When an O atom (neighbours Zn at 1.87 Å (which has 3 O), Zn at 1.95 Å (3 O), Zn at 1.98 Å (4 O); 3.16 Å from the defect) at an O vacancy with one H 2.0 Å away (charge 0; as H on metal; the missing O was bonded to 4 Zn; the metals nearest to the vacant site are Zn at 1.9 Å, Zn at 1.9 Å, Zn at 2.3 Å, Zn at 2.4 Å and Zn at 3.4 Å) in a-InZnO (In:Zn = 1:5) is calculated with r2SCAN (remark: not checked against measurements; a learned potential made the glass; it may ionize in a larger cell; this form is never the stable one in HSE06), the isotropic ¹⁷O hyperfine coupling is -70.9 MHz, the principal ¹⁷O hyperfine value (smallest in size) is -59.2 MHz, the principal ¹⁷O hyperfine value (middle in size) is -59.8 MHz and the principal ¹⁷O hyperfine value (largest in size) is -93.5 MHz.
When an O atom (neighbours In at 2.02 Å (which has 4 O), In at 2.17 Å (6 O), In at 2.18 Å (6 O); 3.15 Å from the defect) at an O vacancy with one H 2.3 Å away (charge 0; as H on metal; the missing O was bonded to 3 In and 1 Zn; the metals nearest to the vacant site are In at 1.9 Å, In at 2.0 Å, In at 2.7 Å, Zn at 2.7 Å and In at 3.4 Å) in amorphous In-Ga-Zn-O (In:Ga:Zn = 5:1:3) is calculated with LAK on r2SCAN geometries (remark: not checked against measurements; a learned potential made the glass; the structure isn't a minimum in HSE06; this form is never the stable one in HSE06), the isotropic ¹⁷O hyperfine coupling is -41.5 MHz, the principal ¹⁷O hyperfine value (smallest in size) is -29.2 MHz, the principal ¹⁷O hyperfine value (middle in size) is -29.8 MHz and the principal ¹⁷O hyperfine value (largest in size) is -65.4 MHz.
When an O atom (neighbours Ga at 1.85 Å (which has 4 O), In at 2.10 Å (6 O), In at 2.18 Å (3 O); 3.72 Å from the defect) at an O vacancy holding one H (charge 0; as H on metal; the missing O was bonded to 1 In, 1 Ga and 1 Zn; nearest metals In at 2.1 Å, Zn at 2.1 Å, Ga at 3.0 Å, Ga at 3.5 Å and Zn at 3.7 Å) in a-InGaZnO$_{4}$ at a low density of 4.75 g/cm³ is calculated with LAK on r2SCAN geometries (remark: not checked against measurements; a learned potential made the glass; this form is never the stable one in HSE06), the isotropic ¹⁷O hyperfine coupling is -74.7 MHz, the principal ¹⁷O hyperfine value (smallest in size) is -64.4 MHz, the principal ¹⁷O hyperfine value (middle in size) is -64.6 MHz and the principal ¹⁷O hyperfine value (largest in size) is -95.2 MHz.
When an O atom (neighbours Ga at 1.84 Å (which has 4 O), Ga at 1.86 Å (5 O), Zn at 1.95 Å (3 O); 3.84 Å from the defect) at an O vacancy holding one H (charge 0; as H on metal; the missing O was bonded to 1 Ga and 2 Zn; nearest metals Ga at 1.7 Å, Zn at 2.0 Å, Zn at 2.1 Å, Ga at 2.9 Å and Zn at 3.3 Å) in a-GaZnO (Ga:Zn = 1:1) is calculated with r2SCAN (remark: not checked against measurements; a learned potential made the glass; it may ionize in a larger cell; this form is never the stable one in HSE06), the isotropic ¹⁷O hyperfine coupling is -42.7 MHz, the principal ¹⁷O hyperfine value (smallest in size) is -36.3 MHz, the principal ¹⁷O hyperfine value (middle in size) is -36.5 MHz and the principal ¹⁷O hyperfine value (largest in size) is -55.4 MHz.
When an O atom (neighbours Zn at 1.99 Å (which has 4 O), Zn at 2.00 Å (5 O), Zn at 2.02 Å (5 O), In at 2.09 Å (2 O); 3.21 Å from the defect) at an O vacancy holding one H (charge 0; as H on metal; the missing O was bonded to 2 In and 2 Zn; nearest metals In at 1.6 Å, In at 2.1 Å, Zn at 2.3 Å, Zn at 3.1 Å and Zn at 3.5 Å) in amorphous In-Ga-Zn-O (In:Ga:Zn = 5:1:6) is calculated with LAK on r2SCAN geometries (remark: not checked against measurements; a learned potential made the glass; it may ionize in a larger cell; this form is never the stable one in HSE06), the isotropic ¹⁷O hyperfine coupling is -48.8 MHz, the principal ¹⁷O hyperfine value (smallest in size) is -37.4 MHz, the principal ¹⁷O hyperfine value (middle in size) is -37.7 MHz and the principal ¹⁷O hyperfine value (largest in size) is -71.4 MHz.